RhCu (R-3m) was studied in r²SCAN, where its average Rh Bader charge equals -0.20 e and its average Cu Bader charge equals 0.20 e.
Within r²SCAN+rVV10, Ba3EuBr4F4 (P4mm) is found to have an average Ba Bader charge of 1.63 e, an average Eu Bader charge of 1.64 e, an average Br Bader charge of -0.78 e and an average F Bader charge of -0.85 e.
Within r²SCAN+rVV10, C26H24Cl6Ga2P2 (P-1, No. 2) is found to have an average Ga Bader charge of 1.48 e, an average C Bader charge of -0.18 e, an average P Bader charge of 1.81 e, an average H Bader charge of 0.08 e and an average Cl Bader charge of -0.62 e.
Eu5In2Sb6 (Pbam, No. 55) was studied in r²SCAN+rVV10, where its average Eu Bader charge equals 1.33 e, its average In Bader charge equals 0.29 e and its average Sb Bader charge equals -1.20 e.
Within r²SCAN, ordered K0.5Li0.5BeF3 (C2/c, No. 15) is found to have an average K Bader charge of 0.90 e, an average Li Bader charge of 0.93 e, an average Be Bader charge of 1.79 e and an average F Bader charge of -0.90 e.
Y2NiSn (P21/m, No. 11) was studied in r²SCAN, where its average Y Bader charge equals 1.58 e, its average Ni Bader charge equals -1.52 e and its average Sn Bader charge equals -1.64 e.
lead bismuth oxybromide (PbBiO2Br) (Cmcm, No. 63) was studied in r²SCAN, where its average Pb Bader charge equals 1.36 e, its average Bi Bader charge equals 1.85 e, its average O Bader charge equals -1.24 e and its average Br Bader charge equals -0.73 e.
Sc4GeSe2S (P2/m, No. 10) was studied in r²SCAN, where its average Sc Bader charge equals 1.62 e, its average Ge Bader charge equals -1.96 e, its average Se Bader charge equals -1.45 e and its average S Bader charge equals -1.62 e.